Computed values

La2Au (Pnma), Ag_Au, 1 in 8 / SOGGA11 / density of states within about 0.4 eV of the Fermi level 1.003 states/eV per atom
Ni2InBi (P-6m2) / DFT (r2SCAN) / density of states within about 0.4 eV of the Fermi level 0.602 states/eV per atom
LiTcF6 (Fm-3m), H_i×, 32-atom cell / DFT (PBEsol) / density of states within about 0.4 eV of the Fermi level 0.973 states/eV per atom
MgInAl (I4mm), Mg_Al×, 27-atom cell / DFT (r2SCAN) / density of states within about 0.4 eV of the Fermi level 0.413 states/eV per atom